At the r²SCAN level, MgHfVN3 (space group P21/m) shows a modulus of elasticity in shear of 166 GPa and a modulus of elasticity of 398 GPa.

At the r²SCAN level, Mg2CoH7 (space group Fm-3m, #225) shows a modulus of elasticity in shear of 56 GPa and a modulus of elasticity of 138 GPa.

According to r²SCAN, SrCaFeNbO6 (space group Cc, #9) has a modulus of elasticity in shear of 82 GPa and a modulus of elasticity of 208 GPa.

At the r2SCAN+U level, In3WO6 (space group R3, #146) shows a modulus of elasticity in shear of 59 GPa and a modulus of elasticity of 158 GPa.

At the r²SCAN level, CoNi4 (space group R-3m, #166) shows a modulus of elasticity in shear of 106 GPa and a modulus of elasticity of 273 GPa.

At the r²SCAN level, Ca2FeRh4B4 (space group Fmmm) shows a modulus of elasticity in shear of 92 GPa and a modulus of elasticity of 231 GPa.

According to r2SCAN+U, NaCuMnGeO4 (space group I-4, #82) has a modulus of elasticity in shear of 24 GPa and a modulus of elasticity of 66 GPa.

At the GGA-PBEsol level, Sc2WOs4IrB2 (space group P4/mbm) shows a modulus of elasticity in shear of 145 GPa and a modulus of elasticity of 373 GPa.

According to r²SCAN, ScV2Pd4Sb4 (space group I-42m, #121) has a modulus of elasticity in shear of 30 GPa and a modulus of elasticity of 82 GPa.

According to r2SCAN+U, Ba8Mn3Os4WO24 (space group Pm-3m) has a modulus of elasticity in shear of 76 GPa and a modulus of elasticity of 193 GPa.

According to r²SCAN, Co2Pd3Zn4 (space group P-3m1, #164) has a modulus of elasticity in shear of 46 GPa and a modulus of elasticity of 125 GPa.

According to LDA, VPtSi (space group Pnma) has a modulus of elasticity in shear of 93 GPa and a modulus of elasticity of 245 GPa.

At the r²SCAN level, B20 AuBe shows a modulus of elasticity in shear of 49 GPa and a modulus of elasticity of 134 GPa.

At the r²SCAN level, half-Heusler MgCuSb (space group F-43m) shows a modulus of elasticity in shear of 44 GPa and a modulus of elasticity of 110 GPa.

According to r²SCAN, KNiCoSe2 (space group C222, #21) has a modulus of elasticity in shear of 20 GPa and a modulus of elasticity of 51 GPa.

According to r²SCAN, LiFe2Pd3Al6 (space group C2/m, #12) has a modulus of elasticity in shear of 75 GPa and a modulus of elasticity of 189 GPa.